First-principles data

According to HSE06 hybrid DFT, ordered RbKSe$_{0.5}$S$_{0.5}$ (Pmn2$_{1}$, no. 31) ((010) biaxial strain, ε = +1%) has a calculated smallest direct gap of 3.040 eV.
At the r2SCAN meta-GGA level, ScGe$_{2}$SbSe$_{5}$ (Cm, no. 8) shows a calculated smallest direct gap of 0.899 eV.